Calculated properties

r²SCAN run on Ho3PrS6 (P2_1/m, #11), at a temperature of 600 K finished: lattice thermal conductivity within one 100 nm grain (a) = 1.1 W/(m K), lattice thermal conductivity within one 100 nm grain (b) = 1.9 W/(m K), lattice thermal conductivity within one 100 nm grain (c) = 1.4 W/(m K)
r²SCAN run on GaInS3 (P6_1, #169), at a temperature of 600 K finished: lattice thermal conductivity within one 100 nm grain (a) = 0.99 W/(m K), lattice thermal conductivity within one 100 nm grain (b) = 0.99 W/(m K), lattice thermal conductivity within one 100 nm grain (c) = 1.3 W/(m K)
r²SCAN run on BiCuNiS3 (P212121), at 600 K finished: lattice thermal conductivity within one 100 nm grain (a) = 0.79 W/(m K), lattice thermal conductivity within one 100 nm grain (b) = 1.1 W/(m K), lattice thermal conductivity within one 100 nm grain (c) = 0.70 W/(m K)
r²SCAN+rVV10 run on AsSSi (P-1, #2), at a temperature of 600 K finished: lattice thermal conductivity within one 100 nm grain (a) = 2.5 W/(m K), lattice thermal conductivity within one 100 nm grain (b) = 5.9 W/(m K), lattice thermal conductivity within one 100 nm grain (c) = 1.4 W/(m K)
r²SCAN+rVV10 run on CsSe3TmZn (Cmcm, #63), at a temperature of 300 K finished: lattice thermal conductivity within one 100 nm grain (a) = 2.1 W/(m K), lattice thermal conductivity within one 100 nm grain (b) = 0.52 W/(m K), lattice thermal conductivity within one 100 nm grain (c) = 1.2 W/(m K)
r²SCAN run on Ag3As2O8 (P2_1/c, #14), at a temperature of 300 K finished: lattice thermal conductivity within one 100 nm grain (a) = 1.3 W/(m K), lattice thermal conductivity within one 100 nm grain (b) = 1.2 W/(m K), lattice thermal conductivity within one 100 nm grain (c) = 1.5 W/(m K)
r²SCAN+rVV10 run on SrCaMgSbAs (Cmc21), at 300 K finished: lattice thermal conductivity within one 100 nm grain (a) = 2.7 W/(m K), lattice thermal conductivity within one 100 nm grain (b) = 1.5 W/(m K), lattice thermal conductivity within one 100 nm grain (c) = 1.7 W/(m K)
r²SCAN+rVV10 run on Ga2Te3 (gallium(III) telluride) (Imm2, #44), at a temperature of 600 K finished: lattice thermal conductivity within one 100 nm grain (a) = 2.4 W/(m K), lattice thermal conductivity within one 100 nm grain (b) = 1.1 W/(m K), lattice thermal conductivity within one 100 nm grain (c) = 0.95 W/(m K)
r²SCAN run on Cu2NiS4Si (Fmm2, #42), at a temperature of 300 K finished: lattice thermal conductivity within one 100 nm grain (a) = 3.5 W/(m K), lattice thermal conductivity within one 100 nm grain (b) = 3.7 W/(m K), lattice thermal conductivity within one 100 nm grain (c) = 2.8 W/(m K)
r²SCAN run on AgO6SbW (P-31c, #163), at a temperature of 300 K finished: lattice thermal conductivity within one 100 nm grain (a) = 2.5 W/(m K), lattice thermal conductivity within one 100 nm grain (b) = 2.5 W/(m K), lattice thermal conductivity within one 100 nm grain (c) = 0.74 W/(m K)
r²SCAN run on alpha-gallium arsenate, at a temperature of 300 K finished: lattice thermal conductivity within one 100 nm grain (a) = 2.3 W/(m K), lattice thermal conductivity within one 100 nm grain (b) = 2.3 W/(m K), lattice thermal conductivity within one 100 nm grain (c) = 3.9 W/(m K)
r²SCAN+rVV10 run on InBr3 (C2/m), at 300 K finished: lattice thermal conductivity within one 100 nm grain (a) = 1.6 W/(m K), lattice thermal conductivity within one 100 nm grain (b) = 1.5 W/(m K), lattice thermal conductivity within one 100 nm grain (c) = 0.58 W/(m K)
r²SCAN+rVV10 run on AlInSe3 (Cmc2_1, #36), at a temperature of 300 K finished: lattice thermal conductivity within one 100 nm grain (a) = 2.7 W/(m K), lattice thermal conductivity within one 100 nm grain (b) = 0.41 W/(m K), lattice thermal conductivity within one 100 nm grain (c) = 2.1 W/(m K)
r²SCAN+rVV10 run on ordered CdSe0.8S0.2 (P3m1, #156), at a temperature of 300 K finished: lattice thermal conductivity within one 100 nm grain (a) = 2.8 W/(m K), lattice thermal conductivity within one 100 nm grain (b) = 2.8 W/(m K), lattice thermal conductivity within one 100 nm grain (c) = 1.8 W/(m K)
r²SCAN run on AuCuS4 (P2/c, #13), at a temperature of 600 K finished: lattice thermal conductivity within one 100 nm grain (a) = 2.4 W/(m K), lattice thermal conductivity within one 100 nm grain (b) = 1.2 W/(m K), lattice thermal conductivity within one 100 nm grain (c) = 2.5 W/(m K)
r²SCAN+rVV10 run on BaSrMnSe3 (Pnma), at 600 K finished: lattice thermal conductivity within one 100 nm grain (a) = 0.55 W/(m K), lattice thermal conductivity within one 100 nm grain (b) = 1.0 W/(m K), lattice thermal conductivity within one 100 nm grain (c) = 0.59 W/(m K)